DFT results

Compound  Case  Theory  Result
gaseous (SiCl3)2O  name: hexachlorodisiloxane  ωB97M-V//ωB97X-D3(BJ)  change in the cation's energy on relaxing from the neutral's geometry -0.94 eV
gaseous SnMe(NH2)  name: amido(methyl)tin  ωB97M-V//ωB97X-D3(BJ)  change in the cation's energy on relaxing from the neutral's geometry -0.30 eV; change in the anion's energy on relaxing from the neutral's geometry -0.19 eV